Q: What does DFT-r2SCAN give for Cs$_{2}$RuRhH$_{6}$ (cesium ruthenium rhodium hydride) (P-3m1)?
A: The formation energy per atom is -0.18 eV per atom.

Task: estimate the DFT-r2SCAN result for NaGa2H7 (P21/c).
Answer: magnetic moment per atom 0.00 μ_B/atom

Q: What does r2SCAN+rVV10 give for CuSrIO$_{6}$ (R3) (remark: the magnetic order is undecided)?
A: The largest local moment is 1.02 μB, the magnetization is 0.00 T and the energy of the lowest non-ferromagnetic order relative to the ferromagnetic state is -1 meV per magnetic atom.

Task: estimate the DFT-HSE06 result for LiBiSCl2 (Cmcm).
Answer: calculated energy gap 3.13 eV